At the DFT (PBE) level, Ba2MnPAs (space group Cmc2_1) shows a largest spin moment on one atom of 3.960 μB.

At the DFT (PBE) level, α-silicon nitride ((0001) plane strained biaxially by -2.25%) (remark: doubtful) shows an energy relative to the unstrained cell of 16.36 meV/atom.

At the PET-OMat-S (machine-learned potential) level, ordered Sn0.375Ge0.375Si0.25 (space group P3m1) shows a bulk modulus of 49 GPa.

At the DFT-LDA level, xanthoconite (silver thioarsenite) (ε_[001] = -2%, uniaxial) shows an electron effective mass of 0.45 m_e.

At the r2SCAN+rVV10 level, Nb2VRe (space group P2/m) (ε_[010] = +2%, uniaxial) shows a calculated band gap of 0.00 eV.

According to r2SCAN+D3(BJ)-ATM, ordered W0.5Mo0.5S2 (space group P-6m2) has a lowest optical phonon at the zone centre (negative if imaginary) of 26.52 cm⁻¹.

According to r2SCAN meta-GGA, Ca3YFeO6 (space group R-3c) has a largest spin moment on one atom of 4.040 μB.

At the DFT-LDA level, Ta2WReS8 (space group Pmm2) (+1% biaxial strain in the (010) plane) shows a density of states within about 0.4 eV of the Fermi level of 0.216 states/eV per atom.

At the DFT (PBEsol) level, Hf2AuCuSi4 (space group P-4m2) ((110) plane strained biaxially by -0.8%) shows a strain normal to the (110) plane of 0.461 %.

According to PET-OMAD-S+D3(BJ) (machine-learned potential), ordered In0.5Ga0.5P (space group Amm2) has a formation energy of -0.24 eV/atom.

According to PET-OMAD-S (machine-learned potential), Hf2ZrMoSi4 (space group Pmmm) (remark: without LO-TO splitting) has a highest zone-center phonon of 379 cm-1.

At the PBE+D3(BJ) level, SnSi3O8 (space group P2/m) (+1.8% shear strain between [010] and [100]) shows a calculated smallest direct gap of 2.866 eV.

According to DFT (PBEsol), ordered Sn0.4Si0.6 (space group Cm) ((001) plane strained biaxially by -1%) has a calculated band gap of 0.16 eV.

According to DFT (PBE), CoRuAl2 (space group P4/mmm) has an elastic constant C13 of 131.1 GPa, an elastic constant C33 of 319.5 GPa, an elastic constant C44 of 123.1 GPa, a Poisson's ratio (Hill average) of 0.255, a longitudinal speed of sound in a polycrystal of 6.909 km/s and a transverse speed of sound in a polycrystal of 3.963 km/s.

According to r2SCAN meta-GGA, CrB-type HfAl (space group Cmcm) (at 15 GPa) has a longest distance from Hf to its first shell of neighbours of 3.174 Å and a change in volume of -9.380 %.

According to r2SCAN meta-GGA, CoAl3 (space group Pm-3m) (ε_[111] = +3%, uniaxial) has a density of states within about 0.2 eV of the Fermi level of 0.340 states/eV per atom, an energy relative to the unstrained cell of 6.711 meV/atom and a uniaxial stress, positive in tension of 5.402 GPa.